Relaxed structures from a DFT study of interstitial H at the Zn core of the 30° Shockley partial in ZnTe (F-43m)

They can include metastable forms and reference structures, such as a clean host or a free molecule. Learned potentials proposed many of the starting structures, and made any amorphous part.

The defect in the dipole's cell (HTe288Zn288, net moment 1 μB), relaxed in r2SCAN:
577
Lattice="23.1802 -21.2111 1.0321 21.8721 21.2111 -1.1864 0 0 17.2967" pbc="T T T"
Te 11.876 10.103 -0.557
Zn 14.381 10.982 -0.45
Zn 29.391 11.077 -0.534
Te 29.392 13.697 -0.497
Te 16.926 6.586 -0.391
Te 24.447 6.639 -0.354
Zn 19.418 7.476 -0.356
Zn 26.926 7.535 -0.418
Te 19.407 10.129 -0.385
Te 26.908 10.167 -0.437
Zn 21.901 11.027 -0.381
Te 14.411 13.653 -0.44
Te 21.918 13.673 -0.357
Zn 16.923 14.531 -0.368
Zn 24.418 14.57 -0.389
Zn 24.499 3.998 -0.291
Te 24.457 17.212 -0.316
Zn 19.501 18.093 -0.27
Zn 22.239 0.451 -0.084
Zn 14.734 0.341 0.001
Zn 29.829 0.495 0.036
Te 24.956 -3.98 0.128
Zn 19.907 -3.092 0.112
Te 17.435 -3.981 0.171
Zn 27.493 -3.283 0.246
Te 15.011 -7.514 0.349
Te 30.06 -7.512 0.304
Te 32.586 -3.924 0.3
Zn 32.565 -6.623 0.39
Zn 12.476 -3.08 0.351
Te 27.539 -0.661 0.433
Zn 10.018 -6.626 0.584
Te 10.002 -4.023 0.638
Te 40.161 -4.019 0.74
Zn 35.125 -3.149 0.656
Zn 5.09 -3.089 0.805
Te 35.401 -0.459 0.933
Te 42.816 -0.46 0.896
Te 5.176 -0.443 0.926
Zn 2.731 0.457 1.025
Zn 40.36 0.454 0.95
Te 40.547 3.097 1.171
Zn 5.516 3.966 1.277
Zn 35.686 4.11 1.322
Te 35.677 6.717 1.397
Zn 8.107 7.45 1.488
Zn 33.26 0.753 1.61
Te 10.687 2.967 1.567
Te 33.174 3.306 1.581
Zn 30.65 7.587 1.6
Te 30.65 10.204 1.611
Zn 13.169 3.892 1.72
Te 13.15 6.567 1.676
Te 28.192 6.642 1.736
Te 15.646 10.117 1.722
Zn 25.652 11.047 1.733
Zn 28.154 14.586 1.68
Zn 28.226 4.01 1.811
Te 20.696 6.611 1.815
Zn 15.648 7.451 1.757
Zn 23.178 7.511 1.805
Te 23.16 10.152 1.778
Zn 18.146 11.001 1.773
Te 18.17 13.659 1.794
Te 25.659 13.684 1.761
Zn 20.674 14.552 1.81
Te 18.283 3.072 1.876
Te 25.784 3.07 1.873
Zn 20.759 3.963 1.896
Te 20.725 17.202 1.883
Zn 23.235 18.107 1.859
Zn 11.17 0.296 1.98
Te 23.518 -0.455 2.101
Zn 18.501 0.43 2.098
Te 16.055 -0.473 2.168
Te 31.1 -0.445 2.242
Zn 25.966 0.451 2.225
Te 26.151 -18.105 2.28
Zn 21.184 -17.21 2.305
Te 21.186 -3.976 2.282
Zn 16.172 -3.106 2.337
Zn 23.672 -3.102 2.275
Te 21.249 -14.565 2.386
Te 28.752 -14.584 2.407
Zn 23.759 -13.684 2.372
Te 23.775 -11.033 2.399
Zn 26.282 -10.167 2.423
Zn 18.786 -10.135 2.431
Te 18.756 -7.499 2.411
Te 26.278 -7.51 2.392
Zn 21.245 -6.62 2.368
Te 28.792 -4.055 2.436
Zn 31.279 -3.138 2.435
Zn 16.31 -13.64 2.47
Te 31.302 -11.084 2.517
Te 16.291 -11.016 2.507
Zn 28.803 -6.71 2.487
Zn 13.758 -6.644 2.526
Te 13.72 -4.03 2.48
Zn 33.807 -10.208 2.62
Te 33.824 -7.521 2.574
Zn 11.279 -10.141 2.671
Te 11.269 -7.526 2.717
Zn 36.342 -6.68 2.75
Te 36.394 -4.005 2.821
Zn 8.807 -3.101 2.843
Te 6.304 -3.998 2.942
Zn 38.93 -3.132 2.908
Te 8.858 -0.478 3.08
Te 39.102 -0.468 3.101
Zn 6.437 0.476 3.082
Zn 36.679 0.504 3.127
Zn 44.069 0.455 3.072
Te 1.472 -0.449 3.172
Zn 39.351 4.018 3.347
Te 6.774 3.104 3.443
Te 36.843 3.127 3.455
Zn 9.365 3.909 3.641
Zn 34.425 7.586 3.582
Te 9.351 6.579 3.676
Te 31.921 6.737 3.748
Zn 31.882 4.135 3.769
Zn 11.87 7.428 3.82
Te 11.88 10.113 3.771
Zn 29.39 11.074 3.788
Te 29.391 13.695 3.827
Te 14.505 3.046 3.937
Te 16.928 6.595 3.936
Zn 26.926 7.527 3.902
Te 19.407 10.133 3.938
Te 26.907 10.161 3.884
Zn 14.384 10.987 3.876
Zn 21.902 11.028 3.941
Te 14.413 13.657 3.886
Zn 24.418 14.571 3.933
Te 29.488 3.117 3.985
Zn 16.989 3.939 4.018
Zn 24.517 3.976 4.026
Te 24.452 6.618 3.959
Zn 19.42 7.481 3.968
Te 21.917 13.674 3.965
Zn 16.924 14.533 3.957
Te 24.456 17.212 4.004
Te 22.049 3.079 4.068
Zn 19.501 18.094 4.055
Zn 22.242 0.437 4.245
Te 12.354 -0.502 4.308
Te 19.782 -0.455 4.271
Zn 14.787 0.42 4.317
Zn 29.689 0.504 4.309
Zn 19.912 -3.097 4.435
Te 27.262 -0.464 4.377
Te 22.4 -18.109 4.458
Zn 24.923 -17.218 4.45
Te 24.995 -14.567 4.531
Te 22.507 -7.501 4.534
Zn 25.005 -6.634 4.541
Te 17.443 -3.989 4.499
Te 24.95 -3.979 4.456
Zn 27.445 -3.122 4.519
Te 17.52 -14.558 4.618
Zn 20.022 -13.67 4.557
Zn 27.517 -13.706 4.572
Te 20.027 -11.028 4.587
Te 27.539 -11.045 4.593
Zn 22.526 -10.149 4.56
Zn 17.496 -6.623 4.577
Te 32.598 -3.943 4.644
Zn 12.457 -3.109 4.632
Zn 30.064 -10.221 4.686
Zn 15.039 -10.143 4.683
Te 15.016 -7.521 4.679
Te 30.078 -7.549 4.659
Zn 32.575 -6.639 4.723
Te 12.538 -11.009 4.816
Zn 10.021 -6.644 4.902
Te 10.003 -4.034 4.976
Zn 35.13 -3.149 4.985
Te 40.162 -4.019 5.066
Zn 5.09 -3.091 5.123
Te 42.817 -0.459 5.225
Te 5.181 -0.445 5.234
Te 35.365 -0.455 5.26
Zn 2.736 0.459 5.341
Zn 40.361 0.455 5.281
Zn 10.042 0.295 5.404
Te 40.546 3.098 5.495
Zn 5.531 3.961 5.618
Zn 35.687 4.101 5.646
Te 35.675 6.709 5.721
Te 10.584 2.957 5.808
Zn 33.175 0.729 5.86
Te 33.177 3.288 5.909
Zn 8.118 7.426 5.853
Zn 30.651 7.593 5.926
Te 30.65 10.209 5.936
Te 13.123 6.514 6.001
Te 15.637 10.1 6.046
Zn 28.145 14.579 6.006
Zn 13.13 3.809 6.052
Zn 28.221 4.022 6.138
Te 20.698 6.61 6.134
Te 28.191 6.652 6.063
Zn 15.62 7.428 6.081
Zn 23.182 7.502 6.116
Te 23.159 10.145 6.096
Zn 18.137 10.994 6.096
Zn 25.649 11.041 6.053
Te 18.168 13.654 6.118
Te 25.652 13.676 6.083
Zn 20.672 14.554 6.13
Te 18.29 3.072 6.201
Te 25.777 3.091 6.212
Zn 20.766 3.962 6.215
Te 20.727 17.203 6.206
Zn 23.239 18.108 6.183
Te 23.506 -0.45 6.435
Zn 18.503 0.429 6.41
Te 16.056 -0.466 6.481
Te 30.991 -0.447 6.494
Zn 25.963 0.458 6.473
Te 26.16 -18.106 6.605
Zn 21.183 -17.209 6.629
Te 21.182 -3.976 6.61
Zn 16.158 -3.105 6.646
Zn 23.663 -3.095 6.598
Te 21.249 -14.564 6.71
Te 28.758 -14.589 6.74
Zn 23.758 -13.681 6.696
Te 23.776 -11.03 6.722
Zn 26.283 -10.162 6.746
Te 18.756 -7.501 6.738
Te 26.274 -7.503 6.715
Zn 21.244 -6.62 6.692
Te 28.747 -3.985 6.703
Zn 31.251 -3.129 6.745
Zn 16.308 -13.645 6.796
Te 16.291 -11.02 6.834
Zn 18.786 -10.137 6.756
Zn 28.781 -6.654 6.782
Zn 13.755 -6.627 6.841
Te 13.704 -4.013 6.796
Te 31.31 -11.103 6.864
Te 33.829 -7.525 6.909
Zn 33.809 -10.209 6.951
Zn 11.279 -10.134 6.997
Te 11.269 -7.519 7.046
Zn 36.345 -6.679 7.077
Te 36.397 -4.004 7.149
Zn 8.767 -3.065 7.147
Zn 38.931 -3.13 7.234
Te 6.285 -4.01 7.266
Te 39.089 -0.466 7.423
Zn 6.474 0.388 7.403
Zn 36.661 0.506 7.448
Zn 44.077 0.454 7.397
Te 8.867 -0.513 7.54
Te 1.483 -0.449 7.495
Zn 39.351 4.017 7.673
Te 6.76 3.05 7.781
Te 36.844 3.127 7.782
Zn 34.426 7.585 7.904
Zn 9.353 3.773 7.988
Te 9.363 6.494 8.021
Zn 31.881 4.133 8.091
Te 31.922 6.735 8.071
Zn 11.861 7.413 8.14
Te 11.879 10.099 8.095
Zn 29.39 11.077 8.113
Zn 26.922 7.535 8.227
Te 26.906 10.167 8.209
Zn 14.383 10.981 8.2
Te 14.414 13.652 8.211
Te 29.391 13.697 8.151
Te 14.487 3.007 8.262
Te 29.485 3.124 8.309
Zn 16.959 3.927 8.328
Te 16.922 6.587 8.253
Te 24.446 6.633 8.283
Zn 19.413 7.478 8.284
Te 19.405 10.131 8.258
Zn 21.897 11.035 8.252
Te 21.916 13.679 8.285
Zn 16.925 14.531 8.281
Zn 24.419 14.571 8.256
Te 24.458 17.212 8.331
Te 22.043 3.085 8.393
Zn 24.506 3.993 8.355
Zn 19.502 18.094 8.379
Te 12.333 -0.554 8.499
Te 19.764 -0.452 8.595
Te 27.254 -0.458 8.62
Zn 14.728 0.341 8.642
Zn 22.223 0.444 8.57
Zn 29.68 0.509 8.614
Te 22.401 -18.108 8.781
Zn 24.924 -17.217 8.77
Te 17.43 -3.982 8.818
Te 24.945 -3.976 8.778
Zn 19.901 -3.094 8.758
Zn 27.438 -3.112 8.832
Te 17.52 -14.559 8.943
Te 24.994 -14.564 8.854
Zn 20.023 -13.671 8.881
Zn 27.513 -13.697 8.893
Te 20.028 -11.029 8.912
Te 27.538 -11.035 8.915
Zn 22.527 -10.149 8.885
Te 22.507 -7.501 8.859
Zn 17.492 -6.617 8.901
Zn 25.002 -6.63 8.866
Zn 30.054 -10.182 8.997
Zn 15.038 -10.137 9.005
Te 15.01 -7.514 8.997
Te 30.061 -7.506 8.961
Zn 32.568 -6.623 9.043
Te 32.585 -3.926 8.956
Zn 12.475 -3.081 8.999
Te 12.539 -11.01 9.138
Zn 10.017 -6.626 9.232
Te 10.002 -4.024 9.286
Zn 35.123 -3.144 9.307
Te 40.163 -4.019 9.39
Zn 5.09 -3.089 9.453
Te 42.814 -0.459 9.545
Te 35.359 -0.452 9.587
Te 5.176 -0.443 9.575
Zn 40.357 0.454 9.601
Zn 2.733 0.458 9.673
Te 40.547 3.097 9.82
Zn 5.517 3.967 9.925
Zn 35.687 4.103 9.971
Te 35.675 6.711 10.045
Zn 8.108 7.451 10.138
Zn 33.172 0.734 10.194
Te 10.689 2.965 10.216
Te 33.177 3.292 10.235
Zn 30.652 7.592 10.249
Te 13.152 6.565 10.326
Te 30.651 10.208 10.26
Zn 28.155 14.589 10.328
Zn 13.17 3.891 10.369
Te 28.189 6.658 10.385
Zn 15.65 7.45 10.405
Zn 23.162 7.541 10.42
Te 15.649 10.116 10.371
Te 23.154 10.175 10.413
Zn 18.149 11.001 10.42
Zn 25.653 11.052 10.378
Te 18.172 13.658 10.443
Te 25.659 13.689 10.408
Te 18.271 3.074 10.517
Te 25.769 3.103 10.525
Zn 20.745 3.969 10.53
Zn 28.214 4.03 10.457
Te 20.689 6.618 10.454
Zn 20.676 14.552 10.457
Te 20.727 17.202 10.531
Zn 23.236 18.108 10.507
Zn 11.172 0.295 10.629
Te 23.497 -0.445 10.747
Zn 18.481 0.433 10.734
Zn 25.955 0.462 10.721
Te 16.04 -0.474 10.812
Te 30.98 -0.439 10.804
Te 26.152 -18.104 10.929
Te 21.176 -3.975 10.93
Zn 23.655 -3.09 10.916
Zn 21.185 -17.209 10.954
Te 21.25 -14.564 11.035
Zn 23.759 -13.681 11.021
Te 23.777 -11.029 11.047
Te 26.274 -7.501 11.039
Zn 21.243 -6.619 11.015
Te 28.738 -3.973 11.022
Zn 16.17 -3.107 10.986
Te 28.753 -14.583 11.056
Zn 16.307 -13.642 11.119
Zn 26.284 -10.161 11.071
Zn 18.785 -10.136 11.079
Te 18.755 -7.5 11.059
Zn 28.779 -6.644 11.105
Te 13.718 -4.03 11.129
Zn 31.245 -3.12 11.063
Te 31.304 -11.082 11.167
Te 16.29 -11.018 11.155
Te 33.826 -7.52 11.225
Zn 13.758 -6.644 11.175
Zn 33.81 -10.207 11.27
Zn 11.28 -10.139 11.32
Te 11.269 -7.524 11.366
Zn 36.343 -6.678 11.399
Te 36.394 -4.002 11.469
Zn 8.808 -3.1 11.492
Te 6.305 -3.996 11.59
Zn 38.93 -3.131 11.557
Te 8.859 -0.478 11.729
Te 39.088 -0.466 11.747
Zn 6.438 0.477 11.73
Zn 44.07 0.455 11.719
Te 1.474 -0.449 11.82
Zn 36.661 0.506 11.772
Zn 39.35 4.018 11.997
Te 6.776 3.105 12.092
Te 36.843 3.127 12.106
Zn 34.426 7.586 12.229
Zn 9.366 3.91 12.29
Te 9.353 6.58 12.324
Zn 31.883 4.135 12.417
Te 31.922 6.737 12.396
Te 11.882 10.113 12.42
Zn 29.393 11.082 12.436
Zn 11.873 7.428 12.469
Te 26.909 10.175 12.533
Zn 14.387 10.986 12.525
Te 14.415 13.657 12.534
Te 29.392 13.702 12.476
Te 14.506 3.046 12.586
Te 29.483 3.131 12.626
Zn 24.459 4.077 12.613
Te 16.931 6.595 12.585
Te 24.43 6.695 12.583
Zn 19.422 7.483 12.616
Zn 26.927 7.543 12.551
Te 19.409 10.134 12.587
Zn 21.903 11.03 12.589
Te 21.918 13.676 12.614
Zn 16.927 14.532 12.606
Zn 24.419 14.573 12.582
Te 22.027 3.095 12.702
Zn 16.989 3.939 12.667
Te 24.457 17.213 12.653
Zn 19.503 18.093 12.704
Te 19.751 -0.453 12.908
Te 27.228 -0.445 12.881
Zn 22.199 0.45 12.874
Zn 29.651 0.517 12.921
Te 12.355 -0.5 12.958
Zn 14.788 0.42 12.969
Te 22.402 -18.108 13.106
Zn 24.924 -17.216 13.098
Te 17.441 -3.989 13.148
Te 24.938 -3.977 13.095
Zn 19.91 -3.094 13.087
Zn 27.418 -3.095 13.148
Te 24.997 -14.564 13.179
Zn 20.021 -13.67 13.205
Zn 27.519 -13.702 13.22
Te 20.026 -11.028 13.236
Te 27.539 -11.039 13.239
Zn 22.525 -10.148 13.209
Te 22.504 -7.5 13.183
Zn 17.496 -6.623 13.226
Zn 25 -6.632 13.19
Te 17.519 -14.558 13.267
Zn 30.059 -10.197 13.322
Zn 15.04 -10.143 13.331
Te 15.016 -7.521 13.327
Te 30.064 -7.517 13.277
Te 32.583 -3.925 13.273
Zn 12.459 -3.108 13.282
Zn 32.567 -6.623 13.363
Te 12.539 -11.009 13.463
Zn 10.024 -6.641 13.551
Te 10.005 -4.031 13.625
Zn 35.122 -3.144 13.628
Te 40.163 -4.019 13.714
Zn 5.091 -3.09 13.771
Te 35.359 -0.452 13.912
Te 42.817 -0.46 13.87
Te 5.183 -0.444 13.883
Zn 40.361 0.455 13.922
Zn 2.738 0.459 13.989
Zn 10.043 0.296 14.052
Te 40.547 3.098 14.143
Zn 5.532 3.963 14.266
Zn 35.682 4.101 14.295
Te 35.673 6.709 14.369
Zn 33.162 0.723 14.509
Te 10.585 2.959 14.458
Zn 8.117 7.434 14.496
Te 33.172 3.283 14.559
Zn 30.656 7.601 14.573
Te 30.654 10.215 14.584
Zn 13.133 3.81 14.703
Te 13.126 6.514 14.651
Te 28.196 6.666 14.711
Zn 15.624 7.427 14.732
Te 15.639 10.099 14.696
Zn 18.14 10.992 14.747
Zn 25.651 11.046 14.705
Te 25.653 13.68 14.734
Zn 28.146 14.582 14.655
Zn 25.817 0.654 14.816
Te 25.719 3.252 14.777
Zn 28.213 4.033 14.769
Te 20.698 6.615 14.786
Zn 23.179 7.514 14.776
Te 23.159 10.156 14.75
Te 18.169 13.652 14.767
Zn 20.674 14.55 14.783
Zn 23.239 18.107 14.832
Te 18.29 3.073 14.852
Zn 20.764 3.968 14.861
Te 20.728 17.201 14.856
Te 23.464 -0.436 15.044
Te 16.058 -0.465 15.134
Te 30.965 -0.447 15.114
Zn 18.505 0.43 15.065
Zn 23.675 -3.08 15.237
Te 26.161 -18.105 15.253
Zn 21.183 -17.209 15.277
Zn 23.758 -13.681 15.343
Zn 21.246 -6.615 15.342
Te 21.191 -3.969 15.26
Te 28.74 -3.985 15.329
Zn 16.16 -3.103 15.297
Te 21.249 -14.564 15.357
Te 28.758 -14.587 15.387
Zn 16.307 -13.644 15.444
Te 23.776 -11.03 15.37
Zn 26.282 -10.163 15.394
Zn 18.786 -10.135 15.405
Te 18.758 -7.498 15.387
Te 26.273 -7.504 15.361
Zn 28.781 -6.654 15.416
Te 13.706 -4.012 15.446
Zn 31.246 -3.126 15.386
Te 31.306 -11.093 15.5
Te 16.291 -11.019 15.482
Te 33.823 -7.517 15.548
Zn 13.757 -6.626 15.49
Zn 33.806 -10.203 15.595
Zn 11.283 -10.131 15.645
Te 11.271 -7.517 15.694
Zn 36.342 -6.678 15.722
Te 36.394 -4.002 15.791
Zn 8.768 -3.064 15.796
Te 6.286 -4.008 15.915
Zn 38.93 -3.13 15.879
Zn 44.077 0.454 16.043
Te 39.096 -0.465 16.066
Te 1.483 -0.449 16.142
Zn 6.476 0.388 16.052
Zn 36.673 0.512 16.088
Te 8.869 -0.511 16.19
H 26.67 0.3 16.158
Zn 39.352 4.018 16.32
Te 6.76 3.051 16.429
Te 36.844 3.131 16.429
Zn 9.352 3.777 16.634
Zn 34.422 7.581 16.553
Zn 31.854 4.121 16.731
Te 9.361 6.498 16.665
Te 31.918 6.727 16.718
Zn 11.86 7.416 16.786
Te 14.491 3.007 16.914
Te 29.464 3.087 16.947
Te 22.042 3.089 17.044
Zn 16.965 3.926 16.983
Te 12.338 -0.552 17.151
Te 19.778 -0.45 17.249
Te 22.402 -18.109 17.428
Zn 24.924 -17.218 17.418
Te 24.994 -14.565 17.502
Zn 20.023 -13.671 17.529
Zn 27.513 -13.698 17.541
Zn 22.527 -10.151 17.533
Te 22.507 -7.503 17.507
Zn 17.493 -6.616 17.549
Zn 25.002 -6.635 17.514
Te 17.521 -14.558 17.591
Te 20.028 -11.029 17.56
Te 27.537 -11.037 17.562
Zn 30.055 -10.185 17.639
Zn 15.037 -10.138 17.654
Te 12.538 -11.012 17.786
